Computed values

According to DFT (r2SCAN), W on Hf's site next to interstitial O in monoclinic HfO2 in P21/c (in its lowest form at each charge) (remark: not checked against measurements) has a lowest eigenvalue of the elastic dipole tensor in charge state 0 (positive for lattice expansion) of -11.1 eV, a median of the three elastic dipole tensor eigenvalues for the defect with charge 0 (positive when the crystal tends to expand) of -5.3 eV and a P_1 in the 0 charge state (elastic dipole principal values ordered P_1 ≥ P_2 ≥ P_3, positive for dilatation of the crystal) of 3.8 eV.

According to DD-r²SCAN, the B–vacancy complex (B_C–V_C) in 3C-carborundum in F4̄3m, no. 216 (most favourable atomic arrangement for each defect charge) (remark: not checked against measurements) has a P_min (q = +1, E_F at VBM), lowest principal value of the elastic dipole tensor P_ij (P > 0 for expansion) of 3.5 eV, a middle eigenvalue of the elastic dipole tensor, charge state +1, E_F at the valence band maximum (positive for lattice expansion) of 6.4 eV and a largest principal value of the elastic dipole tensor in charge state +1 with the Fermi level at the VBM (positive for lattice expansion) of 8.4 eV.